DFT results

[HSE06 ΔSCF on r2SCAN+rVV10 geometries] hydroxylated alpha-phase Al2O3 (0001) with 15.3 × 10¹⁴ bridging OH groups per cm², Al atom (in C3H9Al, which has no bond to the surface; bonded to 3 C) of the adsorbed product of the step O-SiMe3* + Al2Me6 → O-Al2Me5* + SiMe4 (earlier: SiMe3(NMe2) binds at O-H and loses NMe2 as HNMe2), surface coverage 0.73 nm⁻² (remark: its lab check passed, but had no case like this; the product may have lower forms): Al 2p3/2 core-level shift with respect to the substrate line = -0.21 eV
[HSE06] rutile SnO2 (P42/mnm), Y on Sn's site (remark: a lower state may be missing; not checked against measurements): emission bandwidth at room temperature for electron capture by a center of charge 0 = 0.69 eV
[BEEF-vdW on rev-vdW-DF2 geometries] Mo(110) (clean surface), ordered monolayer of the phosphonic acid C12H27O3P (R-PO(OH)2 → RPO3H* + ½ H2, R = dodecyl), 1-molecule cell, 3.58 molecules/nm² (remark: not checked against measurements): energy change per molecule on reaction of the gas with the uncoated surface (negative if energy is released) = -2.91 eV, surface work function prior to functionalisation = 4.79 eV
[PBEsol+SOC + Landauer transport] (115) symmetric tilt boundary with tilt axis [1-10] in C11b WSi2 (remark: the same calculation in r2SCAN missed its lab check on pure metals' clean boundaries; sensitive to the cell, as the crystal has few channels): specific resistance = 8.15 fΩ m², mean electron reflectivity = 57.1 %, Landauer conductance per unit area = 0.07006 ×10¹⁵ S/m²
[r2SCAN+rVV10] glassy SiO_x at x = 1.5 (Si44O66 structural model), reaction Si-O + H2O → Si-OH + H-O of one molecule with one Si-O bond, at one 1.63 Å bond picked for a low product, with the attacked Si bonded to 4 O, and the leaving O to 2 Si at an angle of 153° to the bond, before the molecule comes (remark: the glass is a bond-switching model): net Bader charge of the silicon atom under attack = 3.27 e, Bader charge of the leaving oxygen = -1.64 e
[r2SCAN+rVV10] w-Al0.75Sc0.25N with 6.25% Zr and 2.08% compensating vacancies on the cation sublattice, (0001) film, 0% epitaxial strain, one Al32Sc12Zr3N48 SQS supercell: mean in-plane Born effective charge of Al (plane normal to c) = 2.65 e, average Born effective charge of Al along the c axis = 2.76 e, mean in-plane Born effective charge of Sc (plane normal to c) = 3.01 e, average Born effective charge of Sc along the c axis = 3.37 e, mean in-plane Born effective charge of Zr (plane normal to c) = 3.87 e, average Born effective charge of Zr along the c axis = 4.64 e
[RPBE//rev-vdW-DF2] reaction Ru(acac)* + O* → Ru(CH3C(O)CHC(CH2)O)* + OH* on Ru(10-15), acac: acetylacetonate: reaction barrier referenced to the separately adsorbed reactants = 1.79 eV
[one-shot HSE06 on r2SCAN+rVV10 orbitals and geometries] free-standing (100) slab of tetragonal (P42/nmc) HfO2 with 16 cation layers, indices based on a 3.6 × 3.6 × 5.2 Å unit cell, bare surfaces (remark: not checked against measurements): surface energy σ (mean of both faces) = 1.27 J/m^2, relative energy ΔE referenced to monoclinic P21/c bulk = 337.8 meV per cation, polymorph energy of the bulk from which the slab was cut, measured from the monoclinic (P21/c) bulk = 155.5 meV per cation
[harmonic transition-state theory on rev-vdW-DF2] the reaction AlH3I* + TaI4* → TaHI4* + AlH2I* on Al-terminated Al3Ta(110) (remark: this method missed its lab check on barriers): common logarithm of the rate constant of the forward reaction in s⁻¹ per site, at 200 °C and unit coverages = 3.7, common logarithm of the rate constant of the forward reaction in s⁻¹ per site, at 300 °C and unit coverages = 5.4, common logarithm of the rate constant of the forward reaction in s⁻¹ per site, at 400 °C and unit coverages = 6.5, log10 k_b (s⁻¹ per site, unit coverages) at 300 °C = 5.5
[r2SCAN+rVV10] amorphous SiO2 with 4.1 OH per 100 Å² of surface, reaction [CH3O3S]* + HfCp(NMe2)3 → NMe2* + [CH3O3S]Hf(C5H5)(NMe2)2 (HfCp(NMe2)3 = (cyclopentadienyl)tris(dimethylamido)hafnium) at a full inhibitor layer of methanesulfonic acid (bound by MeSO3H + OH* → CH3SO3* + H2O; 3.4 per nm²), surface cell area 1.45 nm² (remark: not checked against measurements; one patch of a glass that a learned potential made; the slab has a lower form): reaction energy to the adsorbed products, relative to the separated reactants = -1.45 eV, net reaction energy with reactants and products at infinite separation = -0.54 eV
[rev-vdW-DF2] CH3Br adsorbed on Mo/N-terminated β-Mo2N(001): change in zero-point energy upon adsorption = 0.01 eV, Bader net charge Q_ads = -0.07 e, adsorption-induced work function shift Δφ for a surface area of 1.08 nm² per adsorbate = -0.51 eV, highest harmonic vibrational frequency of the adsorbate = 3099 1/cm
[one-shot HSE06 on r2SCAN+rVV10 orbitals and geometries] free-standing (101) slab of polar orthorhombic (Pca21) Hf0.5Zr0.5O2 with 12 cation layers, P_s along c, interleaved Hf and Zr atomic layers, each surface carrying 3 H2O and the positive one donating 1 H⁺ to the negative one, counts per 37 Å² cell (remark: this method missed its lab check; some molecules are loosely bound and turn easily; sensitive to the arrangement of H; the k-mesh can miss a band edge): IE from the bulk valence band edge (P⁺ face) = 6.37 eV, ionization energy from the bulk VBM at the negative polar surface = 6.53 eV